## regular As-As bond with an added O atom near the Al2O3/As-terminated In0.5Ga0.5As(001) interface, 1.2 Å deep in In0.5Ga0.5As, interface 1, top As-terminated In0.5Ga0.5As(001)/Al2O3 interface
HSE06 results
remark: one site in one model; one charge is only metastable; this method missed its lab check
Et − Ev (+2/+1), In0.5Ga0.5As: -0.29 eV